crystal  space group  functional  net spin moment [μB per atom]
Ga2B  P2  DFT (r2SCAN)  0.00
triclinic C10Cr3Li4NaO36Sc6  P1, triclinic  DFT (r2SCAN)  0.00